[PBEsol] Ga5Al3AsSb7 in Pmm2, neutral Ga-on-Al antisite (site 3 of 3), 32-atom cell, from the pure elements: formation enthalpy = 0.15 eV
[r2SCAN] CdSeTe2Zn2 in C222, neutral V_{Se}, supercell of 24 atoms: average outward relaxation of the first-neighbor shell around the defect = -0.035 Å, largest displacement magnitude among host-lattice atoms = 0.419 Å
[LDA] BaMgIn3, (100) film, about 7 Å thick: average DOS within approximately ±0.2 eV of the Fermi level = 0.792 states/eV per atom
[PBEsol] BaAg3In, (100) film, about 8 Å thick, with Au for the outermost Ag: work function Φ = 3.64 eV
[LDA] Y4InS3 in I4/mmm: average DOS within approximately ±0.4 eV of the Fermi level = 0.292 states/eV per atom
[PBEsol] CrFe2V in F-43m, Ru_{Fe} (next to 4 Cr and 4 Fe), with 25% ruthenium: average DOS within approximately ±0.4 eV of the Fermi level = 1.050 states/eV per atom, DOS spin polarization near EF = 12.98 %, total spin moment ms of the cell = 5.466 μ_B, maximum local spin moment = 2.106 μ_B
[LDA] N3TaW2 in P3m1, C_{N} (site 3 of 6), 1-in-24 replacement: average DOS within approximately ±0.4 eV of the Fermi level = 0.596 states/eV per atom
[MACE-MPA-0 (machine-learned potential)] Pd5Ti3 in P4/mmm, Cd_{Ti} (next to 10 Pd and 4 Ti), 1-in-12 replacement: energy of substitution = 1.24 eV
[r2SCAN] V2Mo2Al3 in R-3m: E_form = -0.24 eV/atom
[PBEsol] V12Al3Sn in Fm-3: E_form = -0.13 eV/atom
[HSE06] MgN6Sc5 in C2/m: average DOS within approximately ±0.4 eV of the Fermi level = 0.271 states/eV per atom
[r2SCAN] GaLiPtTi in P4/nmm: cell length a = 4.628 Å, lattice parameter c = 5.616 Å, crystal density = 8.823 g cm⁻³, average nearest-neighbor distance ⟨dNN⟩ = 2.617 Å, mean nearest-neighbour (NN) distance of gallium for a coordination number of 10 = 2.730 Å
[OFR2] B3P2Sb in P3m1, neutral V_{B} (site 5 of 6), supercell of 48 atoms (remark: doubtful): total spin moment ms of the cell = 0.250 μ_B, maximum local spin moment = 0.061 μ_B
[r2SCAN] Al2BaGa2O7 in P63/m: V/N = 12.2 Å³ per atom
[r2SCAN] NaS in I4/mmm (remark: doubtful): direction-averaged hole mass mh (harmonic mean) = 1.098 m_e
[HSE06] In3Pd2 in P-3m1: average DOS within approximately ±0.4 eV of the Fermi level = 0.233 states/eV per atom
[PBEsol] Au2PdSn2 (001) in C2/c, 13.1 Å thick layer: surface formation energy = 0.94 J/m²
[PET-MAD-S 1.6 (machine-learned potential)] CsRbH2Cl4 in I422, (100) surface, 3.6 Å film: surface formation energy = 0.16 J/m²
[r2SCAN] Al5Ni3Ru2 (100) in Cmmm, 4.1 Å thick layer: calculated energy band gap = 0.00 eV
[HSE06] BCCoLa in P4/nmm: average DOS within approximately ±0.4 eV of the Fermi level = 0.368 states/eV per atom, DOS spin polarization near EF = -49.11 %, maximum local spin moment = 1.659 μ_B
[MACE-MPA-0 (machine-learned potential)] AgBaCrTe3 in P21/m (remark: without LO-TO splitting): top zone-centre optical mode = 194 cm-1
[r2SCAN+SOC] La2Mg5Y in I4/mmm: average DOS within approximately ±0.2 eV of the Fermi level = 0.823 states/eV per atom
[r2SCAN] Cu4STe2 in P21/m, neutral N_{i}, supercell of 28 atoms: average DOS within approximately ±0.4 eV of the Fermi level = 0.472 states/eV per atom
[rev-vdW-DF2] tetragonal Si2Y (110), 13.8 Å thick layer: average DOS within approximately ±0.2 eV of the Fermi level = 0.463 states/eV per atom